Computed values

V_O + N near the interface of a-SiO2 on a-InGaZnO4 (model 2), a-InGaZnO4 side of interface 1, d = 3.2 Å
functional: HISS
remark: one site in one model; a nearby site is lower; a lower state of another sort isn't counted; a lower structure may be missing; not checked against measurements
binding energy with respect to atomic N (positive = exothermic binding) at E_F = E_V of amorphous InGaZnO4: 0.50 eV
binding energy of N relative to a free N atom (positive if bound), Fermi level at midgap of amorphous InGaZnO4: 2.48 eV

O vacancy with added N near the amorphous HfO2/amorphous InGa3Zn2O8 interface, a-HfO2 side of interface 2, d = 0.1 Å
functional: r²SCAN
remark: one site in one model; includes a wider rearrangement of the stack; not checked against measurements
binding energy of N relative to a free N atom (positive if bound), charge state +1 before and after binding: 4.18 eV

O vacancy with added N near the amorphous Al2O3/amorphous InGaZnO4 interface, a-Al2O3 side of interface 1, d = 0.6 Å
functional: HISS
remark: one site in one model; a lower structure may be missing; includes a wider rearrangement of the stack; not checked against measurements
binding energy of N relative to a free N atom (positive if bound), charge state +2 before and after binding: 1.11 eV
binding energy with respect to atomic N (positive = exothermic binding) at E_F = E_V of amorphous InGaZnO4: 2.94 eV
binding energy of N relative to a free N atom (positive if bound), Fermi level at midgap of amorphous InGaZnO4: 1.17 eV

O vacancy with added N near the amorphous Al2O3/amorphous In3GaZn2O8 interface, a-In3GaZn2O8 side of interface 1, d = 0.4 Å
functional: HSE06
remark: one site in one model; a lower structure may be missing; the passivant doesn't stay bonded at the defect; not checked against measurements
binding energy of N relative to a free N atom (positive if bound), charge state +2 before and after binding: -0.44 eV
binding energy with respect to atomic N (positive = exothermic binding) at E_F = E_V of amorphous In3GaZn2O8: -0.44 eV